Crystal & Space group & Case & Functional & Remark & Result \\
\hline
the product complex of the gas-phase ligand exchange Co(tmeda)Cl2 + AlH3 → CoH(tmeda)Cl + AlH2Cl & - & quartet; tmeda: tetramethylethylenediamine & ωB97X-D3(BJ) & - & Al–Cl separation for the bond created by the reaction 2.15 Å; bond order (Mayer) of the Al–Cl bond formed on going from reactants to products 1.01 \\
scandium trialuminide (Al3Sc) & Pm-3m & unsupported 1.84-nm-thick nanosheet with (100) faces, made, 9 atomic layers, both faces Al-terminated, 300 K, current along [011] & PBEsol on rescaled r2SCAN geometries & not checked against measurements & width-normalized ballistic conductance at ΔEF = -0.2 eV 13.5 G₀/nm; width-normalized ballistic conductance at ΔEF = -0.1 eV 12.8 G₀/nm; width-normalized ballistic conductance at ΔEF = +0.1 eV 11.2 G₀/nm; width-normalized ballistic conductance at ΔEF = +0.2 eV 11.2 G₀/nm \\
otherwise H-covered Ge(110) & - & band of the Ge-H stretch of GeH bonded to three Ge (mixed with the Si-H stretch of SiH bonded to Ge; one mode per cell) at the reacting site after the step SiH3* → SiH* + H2(g) (at two bonded surface atoms (Ge-SiH3 and Ge-H)), 1.4 nm² cell & rev-vdW-DF2 & not checked against measurements; the product may have lower forms & IR band intensity per simulation cell (electric field along the surface normal) 9.6 km/mol \\
Ge_P substitutional impurity in free-standing 2D black phosphorus (phosphorene) & - & - & rev-vdW-DF2 & such values missed their lab check & acceptor ionization energy (-1/0) 0.52 eV; E_CBM - E(-1/0) 0.26 eV; charge-state transition energy E(0/-1) on the absolute vacuum scale -4.63 eV \\
(101) face of α-cristobalite (SiO2) bearing 4.9 silicon–hydrogen bonds per square nanometer & - & reaction Si-H* + Ru(tmm)(CO)3 → Si-Ru(CO)3(tmm·H)* (Ru(tmm)(CO)3 = tricarbonyl(trimethylenemethane)ruthenium), 1.63 nm² cell & r2SCAN+rVV10 & this method missed its lab check on barriers & activation energy from the adsorbed state 2.61 eV; TS energy relative to separated reactants 2.18 eV \\
bilayer of MoSSe (S-Mo-Se from the bottom) on WSe2 in AbA AcA stacking & - & sites lettered from the bottom, anions in capitals, strained to a common lattice & HSE06-D3(BJ) on r2SCAN+rVV10 geometries & not checked against measurements; sensitive to the layer spacing, which this method didn't relax & relative energy with respect to AbA BaB stacking 127.94 meV per unit cell \\
aluminum incorporated at one Sc lattice site 2.6 Å beneath the ScSi(010) surface (Sc-terminated) & - & axes c < a < b & rev-vdW-DF2 & this method missed its lab check on pure metals & substitutional energy of Al at the Sc site (μ_Al and μ_Sc from the pure solids) 2.45 eV \\
orthorhombic (Pca2_1) Hf0.5Zr0.5O2(111) ferroelectric capacitor with Ru(0001) electrodes at zero bias & - & 6 cation planes thick, ordered alloy, hcp Ru strained to fit the film, abrupt single-domain model, polarization counted from cubic fluorite, with Ta in place of all the outermost cations and 1/2 O added for each outermost cation at its top interface, polarized away from the top interface & PBEsol on r2SCAN+rVV10 geometries & the same calculation in HSE06 missed its lab check & electron SBH at the interface on the tail side of the polarization vector 1.01 eV; electron Schottky barrier height with polarization pointing toward the interface 1.76 eV; Schottky barrier for holes ΦBp (P away from the contact) 3.02 eV; EF − EV at the interface that the polarisation points towards 2.27 eV \\
monoclinic (P21/c) Hf0.5Zr0.5O2 with Ba on 3.12% of the cation sites and compensating vacancies on 1.56% of the O sites & - & clamped to the polar phase's (001) plane at -1% biaxial strain, in its own lowest orientation, one quasi-random Zr16Hf15BaO63 cell & DFT-LDA & not checked against measurements & average low-frequency dielectric constant at constant strain 18.2; out-of-plane static permittivity at fixed strain, long axis along the film normal and twofold axis in plane 15.6; one third of the trace of the optical dielectric tensor 5.17; minimum principal static dielectric constant (clamped, constant strain) 15.2; ε2^S (static, ε1^S ≤ ε2^S ≤ ε3^S, principal values) 19.5; largest principal static εr at constant strain 20.1 \\
Si0.5Ge0.5(100)-(2×1), with one H on each dimer atom, then modified (added HCl: 4.9 per nm²) & - & recoil ejection of GeH2 from the surface, kick along the outward normal to the group GeH2 as a whole, which has 1 Ge-Si and 1 Ge-Ge bonds to the surface and whose Ge lies 3.36 Å below the highest atom, 1.22 nm² cell at 0 K, one trajectory after a recoil of 5.831 eV & r2SCAN molecular dynamics & - & largest substrate-atom displacement u_max at the instant the emitted GeH2 gets clear 1.99 Å \\
one H2S molecule on free-standing graphene with a six-atom hole (one ring) whose 6 rim atoms are replaced by O & - & - & RPBE-D3(0) on r2SCAN+rVV10 geometries & r2SCAN+rVV10 missed its lab check on the few such cases measured; partly strain, at r2SCAN+rVV10's lattice constant & potential energy at the permeation saddle point relative to infinite gas–sheet separation 1.30 eV; permeation barrier from the physisorbed state 1.54 eV \\
neutral Ru atom interacting with a neutral Pd atom in vacuum & - & lowest electronic state found, spin-unrestricted & scalar-relativistic r2SCAN & - & ⟨S^2⟩ at 0.35 Å separation 6.01; ⟨S^2⟩ at 0.4 Å separation 2.02; ⟨S^2⟩ at 0.45 Å separation 2.02; ⟨S^2⟩ at 0.5 Å separation 6.15; ⟨S^2⟩ at 0.6 Å separation 2.54; ⟨S^2⟩ at 0.7 Å separation 2.09 \\
wolfram (W) & Im-3m & in shear on (123) along [11-1], other stresses relaxed & r2SCAN meta-GGA & - & strain normal to the shear plane at 1.4% shear strain 0.1 %; strain normal to the shear plane at 3.5% shear strain 0.2 %; strain normal to the shear plane at 7% shear strain 0.7 %; strain normal to the shear plane at 10.5% shear strain 1.4 %; strain normal to the shear plane at 14% shear strain 2.3 %; strain normal to the shear plane at 17.5% shear strain 3.1 % \\
homogeneous gas-phase silylation step AlF3 + SiHCl3 → Al(SiCl3)F2 + HF & - & - & ωB97M-V//ωB97X-D3(BJ) & - & Eckart transmission coefficient for the highest-energy transition state at 100 °C 1; Eckart transmission coefficient for the highest-energy transition state at 200 °C 1; Eckart transmission coefficient for the highest-energy transition state at 300 °C 1; Eckart transmission coefficient for the highest-energy transition state at 400 °C 1 \\
model 3 of the SiO2/Si(001) interface & - & Si atom (bonded to 3 Si at 2.35 to 2.42 Å; 2.0 Å from the defect's centre; 3.9 Å into the Si from the interface) at a Si vacancy (charge 0; 4.8 Å into the Si from the interface) in a stack & HSE06 ΔSCF & atoms' shifts narrowly missed their lab check; one small model of the interface; the frozen core made Si's shifts 12% too large in test molecules & Si 2p binding energy shift with respect to the same atom without the defect 0.42 eV \\
(312) twin boundary in θ-CuAl2 & - & - & GGA-PBEsol & not checked against measurements & σGB (grain boundary energy) 0.338 J/m^2 \\
As dangling bond (backed by one Al, one Ga and one In) near the interface of Al2O3 on As-terminated In0.5Ga0.5As(001) & - & 1.1 Å into the In0.5Ga0.5As from interface 1, the upper As-terminated (001) face of In0.5Ga0.5As against Al2O3, total charge 0, reaction: among the atoms of As• + HF, a step that breaks F-H and forms As-H & HSE06 hybrid DFT & one path at one site in one model; not checked against measurements & energy change from the isolated neutral dangling bond and gaseous HF to the initial state 0.24 eV; energy of the final state with respect to the neutral dangling bond plus free HF -0.44 eV; energy of the separated products relative to the separated reactants 1.08 eV \\
gas-phase DI channel e⁻ + C2HCl3 → 2e⁻ + CHClCCl⁺ + Cl & - & parent molecule: trichloroethylene & B2GP-PLYP-D3(BJ)//ωB97X-D3(BJ) & this method's mean absolute error is over its lab check's limit & thermodynamic threshold (T = 0 K) 12.38 eV \\
niobium trialuminide (NbAl3) & I4/mmm & (1 0 2) facet, axes: 3.8 × 3.8 × 8.6 Å & rev-vdW-DF2 & not checked against measurements & surface formation energy 2.37 J/m^2 \\
alpha-Al2O3 & R-3c & N on O's site next to interstitial H, charge -1, spin 1/2, about C1 symmetry, nucleus: Al with 6 O at 1.88 to 1.97 Å and 1 H at 1.93 Å, 1.93 Å from the atom with the most spin & HSE06 hybrid DFT & this charge is never the stable one; the isotropic part lacks core polarization & isotropic hyperfine parameter a for ²⁷Al -26.1 MHz; ²⁷Al anisotropic hyperfine constant b (A∥ = a + 2b) 3.34 MHz \\
SiH2(NEt2)2 adsorbed on bare Ru(0001) & - & coverage 0.63 per nm², intact & vdW-DF2 & the same calculation in r2SCAN+rVV10 missed its lab check; at best metastable, as a reacted form is lower in r2SCAN+rVV10 & E_ads (negative for stable adsorption) -0.85 eV \\
gas-phase reaction HfCl(OiPr)3 → Hf(OiPr)3 + Cl & - & - & ωB97M-V//PBE0-D3(BJ) & not checked against measurements & bond dissociation enthalpy (BDE) at 298 K 529.5 kJ mol⁻¹; G(products) − G(reactants) at 298 K and 1 bar 484 kJ mol⁻¹; G(products) − G(reactants) at 500 K and 1 bar 452 kJ mol⁻¹; G(products) − G(reactants) at 700 K and 1 bar 420 kJ mol⁻¹ \\
bare Cu(111) surface & - & reaction Hf(NEtMe)4 → C12H31HfN4* + H* (by C-H scission; Hf(NEtMe)4 = tetrakis(ethylmethylamido)hafnium), 1.48 nm² cell & optB88-vdW//r2SCAN+rVV10 & r2SCAN+rVV10 missed its lab check on barriers & activation energy from the adsorbed state 0.61 eV; TS energy relative to separated reactants -0.93 eV \\
a-HfO2 slab with 6.7 surface OH per nm² & - & reaction C6H11O* + H* → C6H12O at a full inhibitor layer of 3-hexyne (bound by hexyne + H* → C6H11*; 2.5 per nm²), 1.19 nm² cell & transition-state theory on rev-vdW-DF2//r2SCAN+rVV10 & r2SCAN+rVV10 missed its lab check on layers' densities and losses; one patch of a glass that a learned potential made & log10 of the site-normalized net reaction rate in s⁻¹ at 150 °C, with competing channels neglected 2.2; log10 of the site-normalized net reaction rate in s⁻¹ at 250 °C, with competing channels neglected 5.4; log10 of the site-normalized net reaction rate in s⁻¹ at 350 °C, with competing channels neglected 7.6; log10 of the site-normalized net reaction rate in s⁻¹ at 450 °C, with competing channels neglected 9.0 \\
α-PbO2-type TiO2 with 4 Al for Ti and 2 O vacancies in 12 formula units & - & lowest arrangement found, stress-free & DFT-LDA & the same calculation in r2SCAN+rVV10 missed its lab check; the α-PbO2-type cell is probably only metastable; these methods wrongly put other TiO2 phases below rutile; the α-PbO2-type cell's phonons weren't tested & energy with the rutile phase taken as zero -26.3 meV per formula unit \\
one W atom on free-standing monolayer h-BN with a four-atom hole (one N and its three neighbours) & - & where it lands & r2SCAN+rVV10 & - & Bader charge on the W atom 2.15 e; Hirshfeld-partitioned spin magnetization on W 1.28 μ_B; net spin magnetization 0 μ_B; nearest-neighbor W–N distance 1.98 Å; nearest-neighbor W–B distance 2.54 Å \\
chlorine-covered rutile TiO2(110) with 2.6 on-top and 2.6 bridge-site Cl atoms per nm² & - & etch step *TiCl2 + HCl(g) → *TiCl2-Cl + H (on 1 O) (HCl splitting its H-Cl bond), at a site where one Ti atom starts bonded to O at 1.83, O at 1.84, O at 1.96, O at 2.01, Cl at 2.47, Cl at 2.50 Å, 1.15 nm² cell & r2SCAN+rVV10 & includes the strain of a crowded layer; other bonds change too; sensitive to the slab's thickness; the product isn't quite the equation's & zero-point correction to ΔEr, infinitely separated reactants to product 0.18 eV \\
amorphous Si3N4 with 4.3 NH2 and 4.3 NH per nm² & - & reaction [C4H11N]* + HfCl4 → [C4H11N]·HfCl4 at a full inhibitor layer of butylamine (bound by BuNH2 → C4H11N*; 1.7 per nm²), less one molecule per cell,, 1.16 nm² cell, gas at 10 Pa & transition-state theory on r2SCAN+rVV10 & not checked against measurements; its edge-sharing tetrahedra may be unusually reactive; one patch of a glass that a learned potential made; the reference layer relaxed to a lower form; the slab has a lower form; with estimated vibrations & log10 of the site-normalized net reaction rate in s⁻¹ at 150 °C, with competing channels neglected -19.7; log10 of the site-normalized net reaction rate in s⁻¹ at 250 °C, with competing channels neglected -11.9; log10 of the site-normalized net reaction rate in s⁻¹ at 350 °C, with competing channels neglected -6.8 \\
SrTiO3 perovskite & - & (110) film clamped to the lattice of BaSnO3, space group Cc & GGA-PBEsol & not checked against measurements & softest optical mode frequency at Γ (20 atoms per cell, LO-TO splitting not included) 58 1/cm; highest optic-mode wavenumber at the Brillouin-zone centre (cell of 20 atoms, LO–TO splitting omitted) 776 1/cm \\
InGaZnO4 (R3m) doped with titanium to 4.9×10²⁰ atoms/cm³ (4% of the gallium sites) & - & crystal with Ga and Zn in separate layers, periodic array of neutral dopants, at the undoped r2SCAN lattice, no spin-orbit coupling & LAK on r2SCAN geometries & not checked against measurements & EF − EC (undoped host with the same number of electrons in jellium) 0.763 eV \\
gaseous MoO2Cl(OtBu) & - & name: (tert-butoxo)chlorodioxomolybdenum & binary-encounter-Bethe (BEB) theory on Hartree-Fock orbitals with an ωB97M-V threshold & not checked against measurements; Hartree-Fock's electronic state may differ from DFT's & electron-impact total ionization cross section (TICS) at 12 eV 0.0882 Å²; electron-impact total ionization cross section (TICS) at 15 eV 0.917 Å²; electron-impact total ionization cross section (TICS) at 20 eV 4.75 Å²; electron-impact total ionization cross section (TICS) at 30 eV 11.2 Å²; electron-impact total ionization cross section (TICS) at 50 eV 17.4 Å²; electron-impact total ionization cross section (TICS) at 70 eV 19.3 Å² \\
otherwise hydrogen-terminated 4H-SiC(0001) surface with steps one bilayer high & - & reaction GeH4(g) → GeH3* + H* (dissociative adsorption; GeH3 goes to the C atom and H to the Si atom) at an atom of a step's edge and the lower terrace's nearest (bare C and bare Si), 2.62 nm² cell & r2SCAN+rVV10 & this method missed its lab check on barriers; a barrierless path may exist; a lower path may exist & activation barrier relative to the adsorbed state 0.11 eV; transition state energy with respect to the isolated reactants -0.11 eV; reverse barrier 2.97 eV; energetic span δE, max(Ej − Ei) with state j after state i 0.11 eV \\